crystal & system & theory & remark & result \\
\hline
Ge_2Si≡Ge• near SiO2 on relaxed Si0.25Ge0.75(001) & 0.5 Å into the Si0.25Ge0.75 from interface 2, total charge 0, reaction: Ge• + HCl → Ge-Cl + H & LC-ωPBE & one path at one site in one model; not checked against measurements & relative energy of the initial state (zero: separated neutral dangling bond and HCl gas molecule) 0.10 eV; EFS − E(DB⁰) − E(HCl, gas) 1.22 eV; ΔE(∞), reactants and products each at infinite separation 1.13 eV \\
Si dangling bond (backed by three C) with added O near the interface of nitrided SiO2 on the polar faces of 4H-SiC & 0.7 Å into the 4H-SiC from interface 1, the Si face, (0001), of 4H-SiC against nitrided SiO2 & r2SCAN & one site in one model; the site was built around H, so may be tight; a lower structure may be missing; the passivant also bonds to other atoms; not checked against measurements & O binding energy at fixed charge state q = -1 (free-atom reference, positive = bound) 8.18 eV; binding energy relative to an isolated O atom (positive if bound) with the Fermi level at the 4H-SiC valence band maximum 4.68 eV; BE w.r.t. free O atom (positive = bound, midgap EF in 4H-SiC) 7.04 eV; BE w.r.t. free O atom (positive = bound, EF at 4H-SiC CB edge) 8.18 eV \\
SiClF3/CoSi2(110) with mixed Co/Si termination & - & detailed balance with unit sticking on optB88-vdW//rev-vdW-DF2 & the same calculation in rev-vdW-DF2 missed its lab check on binding energies & log10 k_des(200 °C) in s⁻¹ 12.2; log10 k_des(300 °C) in s⁻¹ 12.7; log10 k_des(400 °C) in s⁻¹ 13.0 \\
Fe interstitial in a-Al2O3 & charge +2, mean over cells & r2SCAN & a learned potential made the glass & Bader charge on the iron (Fe) atom before migration 1.39 e; N↑ − N↓ in the initial state of migration 4 Bohr magnetons; closest-atom distance from Fe at the starting site for migration 1.91 Å; strain energy of the amorphous host at the initial state of the hop 2.50 eV \\